DFT results

Q: What does HSE06 on r2SCAN+rVV10 geometries give for a slab model of the orthorhombic Pca21 Hf0.5Zr0.5O2 (111) surface (free-standing, 3 cation layers) (c as the polar axis, Hf layers alternating with Zr layers, 45 Å² surface cell with 1 H⁺ bound to the negative side and 1 OH⁻ to the positive side) (remark: this method missed its lab check; sensitive to the arrangement of H; the k-mesh can miss a band edge)?
A: The bulk-referenced ionization potential of the positively polarized surface is 7.70 eV and the ionisation energy from the bulk band edge (polarisation's negative face) is 7.25 eV.

Q: What does one-shot HSE06 on r2SCAN+rVV10 orbitals and geometries give for an isolated slab with 6 metal-atom layers built from bulk antipolar Pbca ZrO2 in the (010) orientation (top and bottom surfaces each with 2 H2O added per 51 Å², Miller indices of the 10.1 × 5.3 × 5.1 Å cell) (remark: not checked against measurements; sensitive to the arrangement of H; the k-mesh can miss a band edge)?
A: The IP (average of both sides) is 7.83 eV, the electron affinity E_vac − E_C (avg. of both sides) is 2.39 eV and the calculated bandgap energy (counting any surface states) is 5.44 eV.

Q: What does one-shot HSE06 on r2SCAN+rVV10 orbitals and geometries give for a free-standing (011) film of 5 cation layers cut from polar orthorhombic (Pca21) HfO2 (polar axis c, bare) (remark: this method missed its lab check; the k-mesh can miss a band edge)?
A: The bulk-referenced ionization potential of the positively polarized surface is 6.37 eV and the ionisation energy from the bulk band edge (polarisation's negative face) is 7.91 eV.

Task: estimate the HSE06 on r2SCAN+rVV10 geometries result for an unsupported orthorhombic TiO2(110) film (α-PbO2 type, Pbcn, 2 cation layers) (orientation given in the axes of a 4.5 × 5.5 × 4.9 Å cell, both faces clean) (remark: not checked against measurements; the k-mesh can miss a band edge).
Answer: IP (average of both sides) 8.58 eV, electron affinity E_vac − E_C (avg. of both sides) 4.08 eV and calculated bandgap energy (counting any surface states) 4.50 eV